Simulation summary

Fe$_{2}$Ni intermetallic (No. 139), (102) face
functional: r²SCAN
surface energy: 2.52 J/m2

CdGa2SnAs4 (I-42m), (103) surface
functional: r2SCAN+rVV10
surface energy: 0.76 J/m2

Fe$_{7}$Si (iron silicide) (No. 200), (312) face
functional: r²SCAN
surface energy: 2.15 J/m2

WMoRe4C4 (P-6m2), (10-13) surface
functional: r²SCAN
surface energy: 3.79 J/m2